monoclinic HgVO2(PO4) (P2_1/c) was studied in hybrid DFT (HSE06), where its theoretical lowest direct bandgap equals 4.87 eV, its calculated density equals 4.24 g/cm3 and its decomposition energy ΔEd (compound minus competing phases) equals 10 meV/atom.
The (112) surface of CoIr6Al (P4/mmm) was studied in DFT (r2SCAN) (remark: on (112), O next to Al and Ir, H to Ir), where its DFT-r2SCAN energy of side-by-side H2O dissociation products equals -0.56 eV.
Within r²SCAN+rVV10, orthorhombic K2Au2TiTe4 (C222) is found to have a modulus of rigidity of 11 GPa and an elastic modulus of 30 GPa.
monoclinic Mg12TeS11 (P2/m) was studied in DFT (r2SCAN), where its calculated density equals 2.92 g/cm3 and its energy of cohesion equals 3.89 eV/atom.
The (100) surface of PbGe7O16 (P2) was studied in DFT (r2SCAN), where its surface energy equals 1.01 J/m².
Within hybrid DFT (HSE06), monoclinic ordered BSe0.5S0.5 (Cm) is found to have a theoretical lowest direct bandgap of 3.61 eV, a theoretical band gap with SOC of 3.45 eV, a calculated density of 3.07 g/cm3 and a decomposition energy ΔEd (compound minus competing phases) of 9 meV/atom.
Within HSEsol, RbKNaTlF6 (P21) is found to have a magnetic moment per atom of 0.00 μB/atom.
Within DFT (r2SCAN), a trigonal TiTaMo(10-11) slab (P3m1) is found to have a surface energy of 2.68 J/m².
Within r²SCAN+rVV10, HgAl2SiAs4 (I-42m) is found to have a heat of formation of -0.32 eV/atom.
Within DFT-PBEsol, KSr2Si2PN6 (P21/c) is found to have an atomic volume of 13.9 A^3/atom.
a rhombohedral CaW6O12(10-11) slab (R-3) was studied in DFT (r2SCAN), where its ionization potential (IP) equals 5.55 eV.
Within DFT (r2SCAN), EuB2O4 (Pbcn) (remark: the magnetic order is undecided) is found to have a maximum local magnetic moment of 6.76 μ_B, a Js of 0.96 T and a ferromagnetic stabilization energy relative to the lowest competing magnetic order of 0.0 meV per magnetic atom.